Computed values

gas-phase dissociative ionization e⁻ + MoO2EtCl → MoO2Et + Cl⁺ + 2 e⁻ by CCSD(T)//ωB97X-D3(BJ) (remark: not checked against measurements; some of this molecule's thresholds have a large triples correction) => 0 K thermochemical limit for the reaction 17.22 eV
bare anatase TiO2(001), etch step *Ti + *OH + HF(g) → *Ti-F + H2O(g) (HF turning OH into H2O; once the site has reacted with 1 HF), 1.28 nm² cell by r2SCAN+rVV10 (remark: not checked against measurements) => reaction energy ΔE = E(separated products) − E(separated reactants) 0.36 eV, lowest reaction energy found among the sites, separated reactants to separated products -0.26 eV
gas-phase C7F8 fragmentation yielding C6F5 and CF3, parent molecule: octafluorotoluene by r2SCAN-D4//ωB97X-D3(BJ) (remark: not checked against measurements) => bond strength (BDE, 0 K) 4.28 eV
Mo(N(CH3)2)2 adsorbed on Si-terminated tetragonal MoSi2(112) precovered with 14.5 Si per nm², lateral cell area: 1.65 nm² by optB88-vdW//rev-vdW-DF2 (remark: the same calculation in rev-vdW-DF2 missed its lab check on clean surfaces; the surface itself rearranges; the search may have missed a lower arrangement of the layer; the clean surface's cell may differ in width) => change in adsorption energy relative to the clean surface (positive = weaker binding) 1.42 eV